[PBEsol] YInAl2O6 [No. 155]: volume = 10.0 Å³ per atom
[r2SCAN] Ta2NbN3 [P3], Mo substituting for Nb (3-fold site), 1 in 6: density of states within about 0.4 eV of the Fermi level = 0.151 states/eV per atom
[PBE] Sr2NCl [No. 166], substitutional S on the N site (S_N), 1 in 7: lattice constant a = 3.972 Å, lattice constant c = 21.22 Å, mean distance from the doped site to its 6 nearest neighbours = 2.889 Å, change in volume per atom = 2.518 %
[PBEsol] CuAu-ordered Al0.5Ga0.5N: energy of mixing from GaN and AlN in the F-43m structure = 1.231 meV/atom
[LDA] Sn2Pb2Si4C5Ge3 [Pm] (remark: doubtful: it includes the strain energy of another functional's geometry): formation energy = 0.63 eV per atom
[LDA] Ag [Fm-3m], (001) surface, 8.1 Å film: work function = 4.64 eV [experiment: work function = 4.64 eV (fcc, single crystal, (001) face)]
[PBE+D3(BJ)] NbWSe3Te [No. 156], neutral Te-site vacancy (V_Te), 24-atom cell, from the pure elements: formation energy = 1.71 eV
[LDA] TiHf2NbO8 [No. 12], neutral O-site vacancy (V_O) (next to 1 Hf, 1 Nb and 1 Ti), 36-atom cell: density of states within about 0.4 eV of the Fermi level = 0.289 states/eV per atom